B₃TaW₂ in Cmcm, (111) surface; r²SCAN; surface energy 2.68 J m⁻²
Ag₇Bi₈Cl₄₈Cs₁₆Ga in Fm3̄m, (111) surface; r²SCAN; surface energy 0.19 J m⁻²
Al₃GePd₄ in R3, (011̄2) surface; r²SCAN; surface energy 1.50 J m⁻²
AlGaMgN₄Sn in P4̄2₁c, (110) surface; r²SCAN (remark: may be polar); surface energy 1.96 J m⁻²